* F-43m ZnS(110) on Fm-3m AgCl(110), fit 4: r2SCAN+rVV10 work of separation 0.686 J/m², shortest distance across 2.31 Å, interface dipole -0.714 eV
* Al-terminated LiAlO2(101)/Tl(0001) interface: r2SCAN+rVV10 with HSE06 band edges electron barrier 2.77 eV
* Ta5Sb4 (I4/m): r2SCAN density 12.18 g/cm³, energy above competing phases -36 meV/atom, cohesive energy 5.76 eV/atom, states at Fermi level 0.40 per eV per atom
* cubic CdTe(100)/cubic CaTe(100) junction, coincidence cell 2: r2SCAN+rVV10 with HSE06 band edges valence offset (film less substrate) 0.247 eV, conduction offset (film less substrate) -0.486 eV
* chalcopyrite AgAlTe2(101)/orthorhombic Ca3SiO(100) junction: r2SCAN+rVV10 with HSE06 band edges valence offset (film less substrate) -1.09 eV, conduction offset (film less substrate) 0.320 eV
* TiO2(110) (P4_2/mnm)/orthorhombic Ca3GeO(110) junction: r2SCAN+rVV10 with HSE06 band edges valence offset (film less substrate) -3.33 eV, conduction offset (film less substrate) -0.564 eV
* tetragonal MoSi2(001) on top of cubic SrSe(100): r2SCAN+rVV10 with HSE06 band edges (remark: this method failed a lab check: a barrier's change between two metals on one substrate) electron barrier 0.866 eV, hole barrier 2.07 eV
* Li2SiO3(100)/Sb(0001) interface: r2SCAN+rVV10 (remark: this method failed a lab check: a work of adhesion's change between two substrates) work of separation 0.240 J/m², work of adhesion (at most twice the metal's surface energy) 0.244 J/m², contact angle 101 degrees